Simulation summary

compound; space group; case; method; calculated smallest direct gap [eV]
Sr2MgSb2; Cmc21, #36; -2.4% uniaxial strain along [001]; PBEsol; 0.863
CdZn5O6; C222, #21; on the lattice of MgZn5O6; HSE06; 2.107
BaB2ZrS3O3; P1, #1; -; PBEsol; 2.382
ordered Mg0.5Hg0.5Te; Pmn21, #31; -; HSE06; 1.067